Compound	Space group	Functional	Remark	ΔHf [eV/atom]
AlCuHg2Te4	Pmn21	PBEsol	-	-0.19
CN3Nb2Ti2	P4mm	rev-vdW-DF2	doubtful: it includes the strain energy of another functional's geometry	-1.45
Ag2As5BiSi4	P1	r2SCAN	-	0.06
AlCu8	I4/mmm	r2SCAN-L	doubtful: it includes the strain energy of another functional's geometry	-0.08
BrRhTe	P21/m	LDA	doubtful: it includes the strain energy of another functional's geometry	-0.52
Hf2Si4Ta3	P21/c	r2SCAN	-	-0.80
Cu5NiPt2	R3m	PET-OMat-S (machine-learned potential)	-	-0.04
C4HfNZr7	R3m	PBEsol	-	-0.97
Ge11C	C2	PBEsol	-	0.29
IrNiTaZn	I-4m2	PBEsol	-	-0.42
Ge8Mo3V	Immm	MS2	doubtful: it includes the strain energy of another functional's geometry	-0.26
Y2Ni2Cu3	C2/m	r2SCAN+rVV10	-	-0.23